Simulation summary

At the DFT-LDA level, a nanosheet of INbO2 (Pnma, No. 62) (layer count 2) shows an E_vac − E_CBM of 4.99 eV. At the DFT (PBEsol) level, the (001) surface plane of BeI3Rb (C2/m, No. 12) (6.0-Å-thick slab) shows an E_vac − E_CBM of 1.67 eV.